Tl2PdCl3Br (space group Amm2) by rVV10 => volume 31 Å³/atom
InGa2AlP3Sb (space group #8) by DFT-PBEsol => longitudinal speed of sound in a polycrystal 5.233 km/s, transverse speed of sound in a polycrystal 2.938 km/s, elastic Debye temperature 340.3 K
CsHgBrICl (space group #11) by DFT (r2SCAN) => volume 43 Å³/atom
Ga5Al3N6As2 (space group P3m1) by r2SCAN-L => density of states within about 0.4 eV of the Fermi level 0.115 states/eV per atom
Ti2Au3 (space group #12) by DFT (r2SCAN) (remark: without LO-TO splitting) => highest zone-center phonon 230 cm-1
InGaBP3 (space group #44) by optB88-vdW => calculated band gap 0.5 eV
ZrAuIn (space group F-43m) by evGW@r2SCAN => calculated band gap 0.6 eV
Ni5Al3 (space group #65), +2% (100) biaxial strain by OFR2 => density of states within about 0.2 eV of the Fermi level 0.525 states/eV per atom, energy relative to the unstrained cell 4.480 meV/atom, mean in-plane stress, positive in tension 2.531 GPa